DFT results

WC run on Cu2NF [P-4m2], at 5 GPa finished: D(E) averaged from about 0.2 eV below to about 0.2 eV above EF = 0.314 states/eV per atom, Fermi-surface average of vF = 3.588 10⁵ m/s
r²SCAN+rVV10 run on BiSbAs2Cl2 [P-6m2] finished: D(E) averaged from about 0.2 eV below to about 0.2 eV above EF = 0.481 states/eV per atom
r²SCAN+SOC run on Hf3Zr [Pmm2], under 1 GPa finished: D(E) averaged from about 0.2 eV below to about 0.2 eV above EF = 0.691 states/eV per atom, Fermi-surface average of vF = 3.763 10⁵ m/s
DFT (PBEsol) run on W2GeSi3 [Cm], uniaxial strain ∥ [001]: +2%, transverse dimensions constant finished: D(E) averaged from about 0.2 eV below to about 0.2 eV above EF = 0.122 states/eV per atom, total energy per atom referenced to zero strain = 6.822 meV per atom, uniaxial tensile stress (negative in compression) = 7.857 GPa